Computed values

Cs2AlP3O10 (P21/c)
functional: r²SCAN
electron density of states mass: 0.51 m_e
effective density of conduction states at 300 K: 9.2e+18 per cm³
distance to the next conduction band: 1.04 eV
hole mass: 7.8 m_e
hole density of states mass: 6.2 m_e
effective density of valence states at 300 K: 3.9e+20 per cm³